* Ti5GeSb2 (space group C2/c): r2SCAN a 11.63 Å, b-axis length 10.41 Å, c lattice constant 5.175 Å